With r2SCAN, we obtain for In1 Pd2 Sr2 (space group No. 15) a mean Sr–neighbor distance (15 nearest neighbors) of 3.554 angstrom.